DFT results

Task: estimate the r2SCAN+rVV10 result for 1T-HfTe2 (space group P-3m1) (at 600 K).
Answer: 100 × F_cubic/F_harmonic at classical thermal displacements 26, four-phonon share of heat-carrying phonon scattering in per cent 10 and tunnelling contribution as a percentage of thermal conductivity 2

Task: estimate the r2SCAN + SOC result for Ga7Cs (space group R-3m) (remark: The undoped crystal's own electrons and holes change the coefficient by 10 μV/K or more up to 10²⁰ per cm³ at 300 K, up to 10²⁰ at 600 K and up to 10²⁰ at 900 K, and the second set's often at heavier doping and lower temperature too. Those values, of which some even have their sign reversed, hang on the overlap, and on giving electrons and holes the same relaxation time. r2SCAN can close a real gap. HSE06 gives these bands no gap).
Answer: intrinsic conductivity normalised by the relaxation time τ at 300 K 130 ×10¹⁸ per Ω m s, intrinsic conductivity normalised by the relaxation time τ at 600 K 120 ×10¹⁸ per Ω m s and intrinsic conductivity normalised by the relaxation time τ at 900 K 120 ×10¹⁸ per Ω m s

Q: What does r2SCAN+U give for Ni2Sr3O6 (space group R-3c)?
A: The shortest Ni–O bond length is 1.90 angstrom and the shortest Sr–O bond length is 2.52 angstrom.

Q: What does r2SCAN and HSE06 give for BiMg2ZrO6 (space group R3)?
A: The high-frequency dielectric constant is 4.99, the ionic contribution to the dielectric constant is 15.5, the index of refraction (n) is 2.23, the optical anisotropy Δn is 0.093, the normal-incidence reflectivity from ε∞ is 0.145 and the clamped-ion polarisability is 16.4 Å³ per formula unit.

Task: estimate the DFT (r2SCAN) result for YF3 (space group P63/m).
Answer: rms thermal displacement of Y atoms parallel to c at 298 K 0.062 angstrom, u_rms of Y perpendicular to c at 298 K 0.076 angstrom, rms thermal displacement of F atoms parallel to c at 298 K 0.086 angstrom and u_rms of F perpendicular to c at 298 K 0.092 angstrom

Q: What does r2SCAN + SOC give for Pb2Se5 (space group P1) (remark: The undoped crystal's own electrons and holes change the coefficient by 10 μV/K or more up to 10¹⁸ per cm³ at 300 K, up to 10¹⁹ at 600 K and up to 10²⁰ at 900 K, and the second set's often at heavier doping and lower temperature too. Those values, of which some even have their sign reversed, hang on the gap, and on giving electrons and holes the same relaxation time. r2SCAN usually makes a gap too narrow. HSE06 gives these bands a gap of 0.59 eV)?
A: The intrinsic conductivity normalised by the relaxation time τ at 300 K is 0.027 ×10¹⁸ per Ω m s, the intrinsic conductivity normalised by the relaxation time τ at 600 K is 0.84 ×10¹⁸ per Ω m s and the intrinsic conductivity normalised by the relaxation time τ at 900 K is 3.5 ×10¹⁸ per Ω m s.

Task: estimate the r2SCAN+rVV10 result for Ga4HgSb4Te (space group R3m) (calculated at 600 K).
Answer: a-axis phonon thermal conductivity κph 1.8 W m⁻¹ K⁻¹, b-axis lattice thermal conductivity 1.8 W m⁻¹ K⁻¹ and c-axis phonon thermal conductivity kph 0.50 W m⁻¹ K⁻¹

Task: estimate the r2SCAN+U result for VTaO4 (space group C2/m).
Answer: u_rms(Ta) along a at 298 K 0.058 angstrom, Ta rms displacement from equilibrium along b, ⟨u_b²⟩^(1/2), at 298 K 0.054 angstrom, rms thermal displacement of Ta atoms parallel to c at 298 K 0.058 angstrom, u_rms(V) along a at 298 K 0.064 angstrom, V rms displacement from equilibrium along b, ⟨u_b²⟩^(1/2), at 298 K 0.060 angstrom and rms thermal displacement of V atoms parallel to c at 298 K 0.062 angstrom

Q: What does DFT (r2SCAN) give for In3CuP2S2 (space group P-4m2)?
A: The average phonon wavenumber is 195 1/cm, the equivalent Debye temperature for the first phonon frequency moment is 374 K, the largest gap in the vibrational density of states (VDOS) is 42 1/cm, the energy of zero-point lattice vibrations is 36.2 meV atom⁻¹ and the specific heat cv at 298 K is 0.341 J g⁻¹ K⁻¹.

Task: estimate the r2SCAN+U result for V2NiO6 (space group C2/c) (calculated at 600 K).
Answer: a-axis phonon thermal conductivity κph 1.7 W m⁻¹ K⁻¹, b-axis lattice thermal conductivity 1.8 W m⁻¹ K⁻¹ and c-axis phonon thermal conductivity kph 2.5 W m⁻¹ K⁻¹

Q: What does r2SCAN+rVV10 give for VAu2BaSe4 (space group I222)?
A: The vibrational Helmholtz energy A_vib at 50 K is 21 meV atom⁻¹, the vibrational Helmholtz energy A_vib at 100 K is 12 meV atom⁻¹, the vibrational Helmholtz energy A_vib at 200 K is -19 meV atom⁻¹, the vibrational Helmholtz energy A_vib at 298 K is -62 meV atom⁻¹, the vibrational Helmholtz energy A_vib at 600 K is -236 meV atom⁻¹ and the vibrational Helmholtz energy A_vib at 1000 K is -526 meV atom⁻¹.

Task: estimate the DFT (r2SCAN) result for Rh5TiMg2B2 (space group P4/mbm).
Answer: temperature coefficient of resistivity at 300 K 0.39 % per K, volume resistivity at 77 K 1.9 μΩ·cm, resistivity of a 8 nm nanowire along the most favorable of the three axes at 300 K 14 μΩ·cm, 300 K current-weighted mean free path of conduction electrons 17 nm, τ_Drude (300 K) 27 fs and electronic thermal conductivity LσT at 300 K (Wiedemann–Franz) 50 W m⁻¹ K⁻¹

Q: What does DFT (r2SCAN) give for CaTeO3 (space group P2_1)?
A: The electron Fröhlich coupling constant is 6.07, the hole Fröhlich coupling constant is 7.09 and the average LO phonon energy is 43 meV.

Task: estimate the r2SCAN and r2SCAN+rVV10 result for CdMg3Te4 (space group P-4m2).
Answer: high-frequency dielectric constant 5.48, ionic contribution to the dielectric constant 2.40, index of refraction (n) 2.34, optical anisotropy Δn 0.015, normal-incidence reflectivity from ε∞ 0.161 and clamped-ion polarisability 38.5 Å³ per formula unit

Q: What does DFT (r2SCAN) give for Sn2Ni2NbSc (space group R3m)?
A: The rms vibrational amplitude of scandium along a single axis at T = 0 K is 0.043 angstrom, the rms vibrational amplitude of niobium along a single axis at T = 0 K is 0.034 angstrom, the rms vibrational amplitude of nickel along a single axis at T = 0 K is 0.039 angstrom and the rms vibrational amplitude of tin along a single axis at T = 0 K is 0.033 angstrom.

Q: What does DFT (r2SCAN) give for Ag2InBSe4 (space group I-4)?
A: The powder SHG coefficient is 58.1 pm/V, the maximum second-order NLO coefficient d for co-polarized fundamental and SH waves is 79.4 pm/V and the nonlinear optical Miller delta δM is 0.156 pm/V.